DFT results

PBEsol predicts that IrIn2 (space group Fm-3m) has a ρ(300 K) of 7.7 μΩ-cm.
WC gives Cu<sub>3</sub>Pt (space group Pm-3m) an average DOS within approximately ±0.2 eV of the Fermi level of 0.501 states/eV per atom and an average Fermi velocity of 5.449 10⁵ m/s.
LMBJ gives InNaS<sub>2</sub> (space group P-3m1) an effective mass of electrons of 0.68 m_e.
r2SCAN+D3(BJ) gives hcp Ar (space group P63/mmc) (at 2 GPa) a volume per atom of 28.8 Å^3/atom.
HSE06 gives CuMo<sub>3</sub> (space group Pm-3n) a calculated VBM–CBM gap of 0.00 eV.
PBEsol gives cesium pentafluoroaluminate (space group P4/mmm) a static dielectric constant of 5.9.
HSE06 predicts that SnIn<sub>2</sub>BeAs<sub>2</sub>P<sub>2</sub> (space group C2) (under 1 GPa) has a calculated VBM–CBM gap of 1.34 eV.
PBEsol gives Al3PSb2 (space group P3m1) (+0.8% uniaxial strain along [0001]) a lowest optical phonon frequency at Γ (imaginary shown as negative) of 35.29 cm^-1, an isotropic average of the lattice thermal conductivity tensor at 300 K of 18.83 W m⁻¹ K⁻¹, a phonon thermal conductivity perpendicular to the c-axis at 300 K of 21.34 W m⁻¹ K⁻¹ and a lattice thermal conductivity (κ<sub>xx</sub> + κ<sub>yy</sub> + κ<sub>zz</sub>)/3 at 300 K with one isotope per element of 19.07 W m⁻¹ K⁻¹.
r²SCAN gives V<sub>3</sub>TiO<sub>6</sub> (space group R3) a total magnetic moment per atom of 0.70 μB/atom.
AM05 predicts that Ni2Si (space group P-62m) has an average DOS within approximately ±0.2 eV of the Fermi level of 0.359 states/eV per atom.
SevenNet-l3i5 (machine-learned potential) gives AlTi<sub>6</sub>Sb<sub>2</sub> (space group P-62m) (remark: doubtful: it relaxed to a cell whose proportions differ from the given one's by over 8%) a B<sub>0</sub> of 116 GPa.
HSE06 gives ThLaN<sub>2</sub>I (space group P2<sub>1</sub>/m) (under 2 GPa) a calculated VBM–CBM gap of 2.92 eV.
r2SCAN+rVV10 gives Pt2S3Se (space group Pm) an average distance from the Pt site to its 6 nearest neighbors of 2.421 Å.
r²SCAN gives CuRuZr<sub>4</sub> (space group Cmmm) (+0.5% (100) biaxial strain) (remark: without LO-TO splitting) a maximum zone-center phonon frequency (no LO-TO splitting) of 227 cm^-1.
HISS gives HfPd2In (space group Fm-3m) an average DOS within approximately ±0.2 eV of the Fermi level of 0.426 states/eV per atom and an average Fermi velocity of 6.017 10⁵ m/s.
r²SCAN gives MoZnN<sub>2</sub> (space group P6<sub>3</sub>/mmc) (-0.5% (0001) biaxial strain) a strain perpendicular to the (0001) plane of 0.262 %.
vdW-DF-cx predicts that LaMg<sub>3</sub> (space group I4/mmm) has a calculated VBM–CBM gap of 0.00 eV. As measured, LaMg3 (Fm-3m) has a band gap of 0 eV (a metal, no gap).
LDA predicts that SnTe (space group Pnma) (-3% biaxial strain in the (100) plane, other dimensions held) has an average DOS within approximately ±0.2 eV of the Fermi level of 0.082 states/eV per atom.
vdW-DF-cx gives NiCo<sub>3</sub>AgNb (space group R3m) (+1.5% biaxial strain in (0001), no Poisson relaxation) a total magnetic moment per atom of 0.47 μB/atom.
HSE06 predicts that TaLi<sub>3</sub>Se<sub>4</sub> (space group P-43m) has a calculated VBM–CBM gap of 3.56 eV.
PBEsol predicts that ordered Zr<sub>0.5</sub>Hf<sub>0.5</sub>Ru (space group P4/mmm) has a stiffness matrix element C13 of 118.4 GPa, a stiffness matrix element C33 of 380.7 GPa, a stiffness matrix element C44 of 76.87 GPa, a directionally averaged bare plasma frequency of 4.550 eV, a Drude plasma frequency for light polarized in the basal plane of 4.545 eV and a c-axis Drude plasma frequency of 4.561 eV.
r²SCAN gives Pd<sub>3</sub>CoSi<sub>8</sub> (space group Cmmm) an average DOS within approximately ±0.4 eV of the Fermi level of 0.216 states/eV per atom.
BEEF-vdW gives ScSBr (space group C2/m) a lowest optical phonon frequency at Γ (imaginary shown as negative) of 33.49 cm^-1.
r²SCAN predicts that TiLiTe<sub>2</sub> (space group P-3m1) has a ΔE<sub>f</sub> of -0.99 eV per atom.